Compound, Case, Functional, Remark, C_Q (e²qQ/h) of ¹⁷O [MHz]
amorphous InGaZnO4 of low density (4.75 g/cm³), "O atom (bonded to 2 Ga and 1 Zn; 2.40 Å from the defect) at interstitial H (charge +1; as a hydroxyl; nearest metals Ga at 2.5 Å, In at 2.8 Å, In at 2.9 Å, In at 3.0 Å and In at 3.0 Å)", HSE06 on r2SCAN geometries, such values missed their lab check; a learned potential made the glass; includes a lasting rearrangement of the glass, 5.45